Calculated properties

compound & space group & system & theory & remark & result \\
\hline
ZrCp adsorbed on Al-terminated D023-ZrAl3(110) & - & - & optB88-vdW//rev-vdW-DF2 & the same calculation in rev-vdW-DF2 missed its lab check & E$_{form}$ (ref. Zr(s), CH$_{4}$(g), H$_{2}$(g)) 3.42 eV \\
the product complex of the gas-phase ligand exchange Al(CH3CH(CH3)O)(CH3)2 + GeH4 → AlH(CH3)2 + GeH3OCH(CH3)2 & - & singlet & PBE0-D3(BJ)//ωB97X-D3(BJ) & not checked against measurements & enthalpy relative to the separated reactants at 298 K 19.5 kJ mol⁻¹ \\
reaction of WCl$_{6}$ with H$_{2}$O$_{2}$ to form W(OOH)Cl$_{5}$ and HCl in the gas phase & - & - & transition-state theory with Eckart tunneling on PW6B95-D3(BJ)//ωB97X-D3(BJ) (ωB97X-V for some structures) & the same calculation in ωB97M-V missed its lab check on rates & log₁₀[k$_{∞}$(100 °C)/(cm³ molec⁻¹ s⁻¹)] -25.4; log₁₀[k$_{∞}$(200 °C)/(cm³ molec⁻¹ s⁻¹)] -22.8; log₁₀[k$_{∞}$(300 °C)/(cm³ molec⁻¹ s⁻¹)] -21.1; log₁₀[k$_{∞}$(400 °C)/(cm³ molec⁻¹ s⁻¹)] -19.9 \\
alpha-Al$_{2}$O$_{3}$ & - & As substituting for O & r2SCAN & - & number of unpaired electrons (q = +4) 1 \\
product complex of the vapor-phase ligand redistribution SnCl$_{2}$ + BBr$_{3}$ → SnBrCl + BBr$_{2}$Cl & - & spin multiplicity 1 & ωB97M-V//ωB97X-D3(BJ) & not checked against measurements & enthalpy relative to the separated reactants at 298 K -47.4 kJ mol⁻¹ \\
gas-phase dissociative electron attachment e⁻ + Ti(NHtBu)(OMe)3 → Ti(OMe)3⁻ + NHtBu & - & - & ωB97M-V//ωB97X-D3(BJ) & not checked against measurements & thermochemical onset at 0 K 3.09 eV \\
gas-phase dissociative electron attachment e⁻ + ScCl2(NEtMe) → ScCl(NEtMe)⁻ (rearranged) + Cl & - & - & CCSD(T)//ωB97X-D3(BJ) & not checked against measurements; spin-contaminated & thermochemical onset at 0 K 4.39 eV \\
InAlP2 (P-4m2) with C on 6.25% of the In sites (6.8×10²⁰ cm⁻³) & - & ordered alloy, periodic array of neutral dopants, at the undoped r2SCAN lattice, site symmetry m, no spin-orbit coupling & r2SCAN & not checked against measurements; another form is close in energy, and other methods may prefer it & theoretical mean energy of the lowest majority-channel dopant-induced gap band relative to the valence-band maximum 0.36 eV; theoretical bottom of the lowest majority-spin dopant-induced band in the gap, with respect to the VBM 0.25 eV; theoretical top of the lowest impurity band in the majority-spin channel in the band gap, measured from the valence band maximum 0.41 eV; occupation of the lowest majority-spin impurity-derived band between the VBM and CBM 100 %; fraction on C of the lowest majority-spin impurity band in the gap 30 %; percentage of the lowest majority-spin in-gap impurity band on the neighbors of C 30 % \\
α-cristobalite SiO$_{2}$(101) at a hydroxyl coverage of 4.9 nm⁻² (one OH per silanol Si) & - & reaction O-GaEt2* + N2O → O-GaEt(OEt)* + N2 (oxidant's insertion; following O-H* + GaEt3 → O-GaEt2* + C2H6; the grafted Ga is bonded to one O and one OH of the surface), 1.63 nm² surface cell & HSE06-D3(BJ)//r²SCAN+rVV10 with a ωB97M-V cluster correction & not checked against measurements & energy barrier relative to the adsorbed reactants 2.18 eV; transition-state energy relative to the separated reactants 1.94 eV; backward activation energy from the adsorbed product complex 5.80 eV; largest energy rise from any state to any later state along the reaction coordinate, including product desorption 2.18 eV \\
the reaction MoH2(NH3)Cp2* → MoH(NH3)Cp2* + H* on Mo/N-terminated β-Mo2N(001) & - & - & rev-vdW-DF2 & the barrier may be far too high, as the path may not begin at the reactant's lowest pose & Mo–H distance in the transition state, breaking bond 3.27 Å; ν‡ (magnitude of the imaginary frequency, fixed slab) 300 cm⁻¹; q$_{ads}$(TS), net Bader charge -1.71 e; ΔZPE‡ (forward) -0.02 eV \\
PtAl2 & Fm-3m & free-standing 1.25 nm thick (110) film, 6 atomic layers, 300 K, current along [1-10] & RPBE on rescaled r²SCAN geometries & not checked against measurements & ballistic conductance divided by width (G$_{b}$/W) 10.1 G₀/nm; area-specific ballistic conductance G$_{bal}$/A 0.617 ×10¹⁵ S/m²; ballistic G/A as a fraction of the bulk value 0.713; CRTA conductivity divided by the bulk value at identical τ 0.525 \\
gaseous NCl2Br & - & name: bromodichloroamine & binary-encounter-Bethe (BEB) theory on Hartree-Fock orbitals with an ωB97M-V threshold & this method missed its lab check & maximum total EI cross section 11.4 Å² \\
the gas-phase abstraction Rh(C2H4)2(acac) + NH2 → Rh(CH3C(O)CHC(CH2)O)(C2H4)2 + NH3 & - & acac: acetylacetonate & PBE0-D3(BJ)//ωB97X-D3(BJ) & the same calculation in ωB97M-V missed its lab check on transition metals' reaction enthalpies & heat of reaction ΔH at 298 K -55.3 kJ mol⁻¹ \\
amorphous indium-gallium oxide (1:1 In:Ga) & - & O atom (bonded to 1 In and 2 Ga; 2.82 Å from the defect) at an O vacancy with one H 2.1 Å away (charge -1; as H on metal; the missing O was bonded to 3 Ga; the metals nearest to the vacant site are Ga at 1.7 Å, In at 1.7 Å, Ga at 2.7 Å, Ga at 3.3 Å and Ga at 3.4 Å) & r2SCAN & not checked against measurements; a learned potential made the glass; metals trap two of the electrons, and in HSE06 such forms are almost never as stable as charge +1; includes a lasting rearrangement of the glass; without the cell's charged background, about 0.2 eV higher per unit of positive charge; with the core hole its sign may differ & initial-state contribution to the O 1s binding energy shift from the average over O atoms in the defect-free film 0.10 eV; O 1s BE shift (initial state only, same atom, defective minus pristine) -0.01 eV \\
initially bare HfN(100), after adsorbing 7.4 F per nm² & - & reaction 1/2 F2(g) → F(surface), 0.81 nm² cell & rev-vdW-DF2//r²SCAN+rVV10 & not checked against measurements; r2SCAN+rVV10's magnetism here may be an artefact & mean ΔE$_{rxn}$ from zero up to this coverage -4.95 eV; mean differential reaction energy over the coverage step from 4.9 per nm² to this coverage -4.65 eV \\
the reaction Ni(tmeda)Cl* + AlH3Cl* → NiH(tmeda)Cl* + AlH2Cl* on Al-terminated Ni2Al3(10-11) & - & tmeda: tetramethylethylenediamine & optB88-vdW//rev-vdW-DF2 & this method puts whole depositions too far uphill & surface reaction energy ΔE, each adsorbate in its own cell -0.11 eV \\
Al(C$_{2}$H$_{5}$)$_{3}$(ads) → Al(C$_{2}$H$_{5}$)$_{2}$(ads) + C$_{2}$H$_{5}$(ads) on CoAl(110) (Al/Co termination, Al precoverage 14.3 nm⁻²) & - & 0.91 nm² surface supercell & rev-vdW-DF2 & this method missed its lab check on clean surfaces' barriers; an adsorbed state may be short-lived; it may split as it lands; the saddle has no imaginary mode on a rigid slab & activation energy from the adsorbed reactant 0.01 eV \\
CoCl2(10-14) with one added CoCl2 unit & - & reaction Co* + Cl* + H2(g) → CoH* + HCl(g) at the added Co atom (originally bonded to 4 Cl), 1.49 nm² cell & rev-vdW-DF2//r²SCAN+rVV10 & not checked against measurements; its electronic state is in doubt & reaction energy of the ligand's uptake 0.86 eV \\
InN(0001) surface with spectator H adatoms away from the reaction site & - & reaction InCH3(g) + NH2* → NH(InH(CH3))* (insertion in a surface bond) at a surface In atom, H adatoms at 0.75 per surface atom, one of them on an adjacent In, 1.30 nm² cell & r²SCAN+rVV10 & the surface rearranged as it relaxed & zero-point correction to E$_{a}$ from the adsorbed state -0.20 eV; ZPE(TS) − ZPE(separated reactants) -0.12 eV; change in the pre-reaction adsorption energy on including ZPE 0.08 eV; change in zero-point energy from the separated reactants to the product -0.08 eV \\
amorphous In-Ga-Zn-O (In:Ga:Zn = 3:2:1) & - & Ga atom (bonded to 4 O; 3.73 Å from the defect) at an O vacancy holding one H (charge +1; as H on metal; the missing O was bonded to 1 In, 1 Ga and 2 Zn; nearest metals Ga at 1.9 Å, Zn at 2.3 Å, In at 2.5 Å, Zn at 2.6 Å and Ga at 3.2 Å) & HSE06 on r²SCAN geometries & such values missed their lab check; a learned potential made the glass; includes a lasting rearrangement of the glass & gallium-71 quadrupolar coupling C_Q -23.2 MHz \\
Langmuir–Hinshelwood step Zn(C$_{2}$H$_{5}$)$_{2}$* + WCl$_{5}$* → Zn(C$_{2}$H$_{5}$)$_{2}$Cl* + WCl$_{4}$* on W(110) & - & - & optB88-vdW//rev-vdW-DF2 & this method puts whole depositions too far uphill; a bond is so stretched that an adsorbate may be little more than its pieces & surface reaction energy ΔE, each adsorbate in its own cell 0.72 eV \\
monoclinic ZrO$_{2}$ & - & defect pair of La substituting for Zr and Si substituting for Zr, charge -1, C1 symmetry, local vibrational mode: the highest of 3, mainly a stretch of O-Si & RPBE at r²SCAN's lattice & its lab check passed, but had no case like this & harmonic wavenumber ν̃ 933 cm⁻¹ \\
HfZrO$_{4}$ & Pc & defect pair of W substituting for Hf and the O self-interstitial, polar orthorhombic phase, Hf and Zr in alternate (001) planes, charge -2, spin 1, about C1 symmetry, nucleus: Hf with 8 O at 2.07 to 2.35 Å, 3.5 Å from the atom with the most spin & HSE06 & hardly checked against measurements for such a metal; the isotropic part lacks core polarization & isotropic hyperfine coupling constant of ¹⁷⁷Hf 9.94 MHz; dipolar ¹⁷⁷Hf hyperfine coupling constant T (A∥ = a$_{iso}$ + 2T) 0.49 MHz \\
4H-SiC(0001), with one H on each top Si atom & - & etch step (*C)3SiH + Cl(g) → (*C)3Si• + HCl(g) (Cl• taking H), 0.98 nm² cell & HSE06-D3(BJ)//r²SCAN+rVV10 & not checked against measurements; on the hexagonally stacked one of this polytype's two terraces; without the halogen atom's spin-orbit coupling & E$_{rxn}$ (non-interacting products minus non-interacting reactants) -0.58 eV \\